isolated Mg adatom at the A-type step (square microfacet) of Au(111) | r2SCAN+rVV10 (remark: the adatom is metastable, as it's lower once it enters or rearranges the surface) | energy at the lower step edge relative to the terrace: -0.794 eV
a single Bi adatom at an A step (with a square microfacet) of Zn(0001) | GGA-PBEsol | energy at the lower step edge relative to the terrace: -1.058 eV